Calculations on YCu₂Al₃ (P6/mmm) with r²SCAN yield a volume per atom of 16.4 Å3/atom.